First-principles data

When an O atom (bonded to 1 In, 1 Ga and 1 Zn; to 2 In, 1 Ga and 1 Zn without the defect; 3.51 Å from the defect) at interstitial H (charge -1; as a hydroxyl; nearest metals Zn at 2.5 Å, Zn at 2.6 Å, Ga at 2.7 Å, Zn at 2.8 Å and Ga at 3.2 Å) in amorphous InGaZnO₄ cooled from the melt at 3 K/ps is calculated with r2SCAN (remark: such values missed their lab check; a learned potential made the glass; metals trap two of the electrons, and in HSE06 such forms are almost never as stable as charge +1; includes a lasting rearrangement of the glass), the ¹⁷O NMR quadrupolar coupling parameter C_Q is 4.69 MHz and the electric field gradient asymmetry parameter is 0.79.